| crystal | symmetry | theory | calculated band gap [eV] |
|---|---|---|---|
| Ru2CuAl3 | #65 | HISS | 0.00 |